Computed values

Calculations on CeZr2Sb [#63] with r²SCAN+rVV10 yield a volume of 26.6 Å³/atom.

With DFT-r2SCAN, we obtain for Zn4P6ON12 [I-43m] a shear modulus of 91 GPa and a Young's modulus of 232 GPa.

Calculations on a (0001) slab of β-zirconium nitride bromide with r²SCAN+D4 yield a surface energy of 0.09 J/m2.

Calculations on CsTi2SeS3 [#166] with DFT-PBE yield a density of 3.74 g/cm³, an energy above competing phases of 5 meV/atom, a cohesive energy of 4.69 eV/atom and a states at Fermi level of 0.51 per eV per atom.

With r²SCAN+D4, we obtain for alpha-titanium nitride iodide a calculated least direct gap of 0.08 eV.

Calculations on TiN: the TiN(001) surface with 1 Al and 2 H added, structure 34027d with PBEsol yield an energy from the start of -4.38 eV.

Calculations on AcRuGa2 [#11] with DFT-r2SCAN yield a net moment of 0.00 μB/atom.

Calculations on HF with added CF₃CO₂H (20000 Pa, 220 °C) with B3LYP-D3(BJ) saddle energies with OrbMol vibrations in Eyring rates (remark: the pressure is the additive's, beside 1,000 Pa of HF) yield a helper's share of the nitride's rate of 1, a log10 of the nitride's etch rate in nm/min of -0.72 and a log10 of the selectivity for nitride of 5.61.